DFT results

MnWTa4 (100) (P4/mmm), terminated by half a layer of Ta2Mn over Ta2W
functional: r2SCAN
workfunction: 3.96 eV

Si2N2O (Cmc21), N vacancy
functional: PBE0
remark: v_N(+3) can rearrange into a lower defect; v_N can rearrange into a lower defect
(+1/+3) defect level above the top of the valence band: 0.81 eV

Al3CuP2Se2 (P-4m2), vacant aluminum site (Vac_Al), site 2f at 0.5 0.5 0.26
functional: r²SCAN with HSE06 band edges
remark: further charges may be stable
number of unpaired electrons (q = -2): 1
number of unpaired electrons (q = -3): 0.00

Cr2PbRb2O8 (01-12) (R-3m), terminated by O over Rb
functional: r2SCAN
outward shift δz of outer O atoms with respect to mid-slab: 0.05 Å

Co3BaO6 (10-1) (C2/m), terminated by 3 O over BaCo3
functional: r²SCAN+U
outward shift δz of outer O atoms with respect to mid-slab: -0.03 Å

MoIn6O12 (R-3), indium interstitial (In_i), in the growth that favours it most
functional: r²SCAN with HSE06 band edges
remark: further charges may be stable
defect formation energy ΔHD,q (q = +3, EF = EV): -5.20 eV
defect formation energy ΔHD,q (q = +2, EF = EV): -2.51 eV

FeSi4P4 (P1), sulfur substituting for phosphorus (S_P), site 1a at 0.16 0.01 0.31, in the growth that favours it most
functional: r²SCAN with HSE06 band edges
formation energy (EF = Eg/2): 0.69 eV

Mg3SeS2 (010) (Immm), terminated by Mg3SeS2 over Mg3SeS2, from the bulk band edges
functional: HSE06
CBM depth below vacuum: 2.38 eV